Computed values

Task: estimate the one-shot HSE06 on r²SCAN+rVV10 orbitals and geometries result for a freestanding (100)-oriented monoclinic Hf0.5Zr0.5O2 (P21/c) thin film with a thickness of 3 cation layers (Hf and Zr in alternate planes, bare) (remark: not checked against measurements; it may have no barrier to the lower form; only metastable; the k-mesh can miss a band edge).
Answer: electron affinity (from the bulk band edge, face with the higher vacuum level) 3.27 eV and electron affinity (from the bulk band edge, face with the lower vacuum level) 2.11 eV

Q: What does r²SCAN+rVV10 give for a freestanding (110)-oriented film of TiO2 in the α-PbO2 structure (Pbcn, 5 cation layers thick) (indexed on a 4.5 × 5.5 × 4.9 Å cell, bare) (remark: not checked against measurements; the k-mesh can miss a band edge)?
A: The electron affinity (from the bulk band edge, mean of both faces) is 4.47 eV.

Q: What does r²SCAN+rVV10 give for a freestanding (011)-oriented monoclinic ZrO2 (P21/c) thin film with a thickness of 3 cation layers (bare) (remark: not checked against measurements; the k-mesh can miss a band edge)?
A: The electron affinity (from the bulk band edge, face with the higher vacuum level) is 2.93 eV and the electron affinity (from the bulk band edge, face with the lower vacuum level) is 2.29 eV.

Task: estimate the HSE06 on r²SCAN+rVV10 geometries result for a vacuum-separated HfO2 (100) slab containing 2 cation planes and constructed from the non-centrosymmetric orthorhombic structure (space group Pca2_1) (polar axis c, with 2 H2O taken up on each face per 25 Å² cell) (remark: not checked against measurements; sensitive to the arrangement of H; the k-mesh can miss a band edge).
Answer: electron affinity (from the bulk band edge, mean of both faces) 0.69 eV

Q: What does one-shot HSE06 on r²SCAN+rVV10 orbitals and geometries give for a free-standing SnO2(110) thin film (rutile, P42/mnm, 4 cation layers) (2×1 cell, with 1 NH3 taken up on each face per 43 Å² cell) (remark: not checked against measurements; sensitive to the arrangement of H; a one-shot gap may be too wide; the k-mesh can miss a band edge)?
A: The electron affinity (mean of both faces) is 4.12 eV and the computed band gap (counting any surface states) is 2.74 eV.

Q: What does r²SCAN+rVV10 give for an isolated ZnO(11-20) slab of 3 cation planes built from the P6_3mc wurtzite phase (bare) (remark: not checked against measurements; the k-mesh can miss a band edge)?
A: The electron affinity (from the bulk band edge, mean of both faces) is 4.72 eV.

Task: estimate the one-shot HSE06 on r²SCAN+rVV10 orbitals and geometries result for a cubic AlN (100) slab model (rock salt, Fm-3m, 4 cation layers, no substrate) (bare) (remark: not checked against measurements; the k-mesh can miss a band edge).
Answer: electron affinity (from the bulk band edge, mean of both faces) -0.62 eV

Task: estimate the one-shot HSE06 on r²SCAN+rVV10 orbitals and geometries result for a free-standing (0001) film of 4 cation layers cut from α (corundum, R-3c) Ga2O3 (indexed on a 5.0 × 5.0 × 13.4 Å cell, bare) (remark: not checked against measurements; the k-mesh can miss a band edge).
Answer: electron affinity (from the bulk band edge, mean of both faces) 3.29 eV